Calculated properties

formula; symmetry; functional; result; observed
cubic YAs (yttrium monoarsenide); F-43m, No. 216; hybrid DFT (HSE06); "computed smallest valence-to-conduction band separation at the same k-point 2.28 eV; ρ 4.05 g/cm^3; decomposition energy ΔEd (compound minus competing phases) 564 meV atom⁻¹"; YAs (cubic, Fm-3m): density 5.59 g/cm³
orthorhombic CaGaO(BO3); Ccc2, No. 37; DFT (r2SCAN); E_form -2.7 eV/atom; -